Computed values

compound & symmetry & system & method & remark & result \\
\hline
wurtzite ZnSe & P6$_3$mc, No. 186 & biaxially strained by +2% in the (11$\bar{2}$0) plane & r2SCAN & - & (11$\bar{2}$0) out-of-plane strain -1.417 % \\
Ti2IrB2 & P4/mbm & - & SevenNet-0 (machine-learned potential) & doubtful: it relaxed to a cell whose proportions differ from the given one's by over 8% & lowest optical phonon frequency at Γ (imaginary shown as negative) 107.5 cm⁻¹ \\
CaCdSn & P63mc & - & PBEsol & - & volume per atom 26 Å3/atom \\
Cs3Rb2CuSb2 & R-3m & - & r2SCAN+D3(BJ)-ATM & - & total (electronic + ionic) dielectric constant 12 \\
paramontroseite VO$_2$ & Pnma, No. 62 & (001) biaxial strain, ε$_∥$ = +2%, ε$_⊥$ = 0 & PBEsol+U & - & largest local magnetic moment (spin contribution) 1.091 μ_B \\
La$_4$PAsSb$_2$ & P2/m, No. 10 & [001] axis strained by +1%, remaining dimensions unchanged & r2SCAN & - & DOS near E$_F$ (about ±0.2 eV) 0.070 states/eV per atom; strain energy E$_s$ 1.086 meV atom⁻¹; uniaxial normal stress (compression negative) 1.086 GPa \\
Nb$_2$TaC$_3$ & Immm, No. 71 & - & r2SCAN & - & DOS near E$_F$ (about ±0.2 eV) 0.321 states/eV per atom; Drude plasma energy ħω_p averaged over directions 7.296 eV; bulk resistivity × MFP, directional mean 7.950 10⁻¹⁶ Ω m² \\
Fe$_3$IrN & Pm$\bar{3}$m, No. 221 & - & r2SCAN+rVV10 & - & DOS near E$_F$ (about ±0.4 eV) 0.711 states/eV per atom; spin polarisation of the electronic states near the Fermi level -60.40 %; largest local magnetic moment (spin contribution) 2.777 μ_B \\
Zr2N2Te & P63/mmc & -1% biaxial strain in the (0001) plane & PET-MAD-S 1.6 (machine-learned potential) & - & volume per atom 17 Å3/atom \\
SrGeF & R$\bar{3}$m, No. 166 & - & HISS & - & calculated E$_{gap}$ 1.4 eV \\
TiVSi & P4/nmm, No. 129 & [100] axis strained uniaxially by +1% & PBEsol & without LO-TO splitting & top zone-centre optical mode 414 cm⁻¹ \\
Sc3HfSb2C2 & P3m1 & - & SevenNet-l3i5 (machine-learned potential) & without LO-TO splitting & top zone-centre optical mode 471 cm⁻¹ \\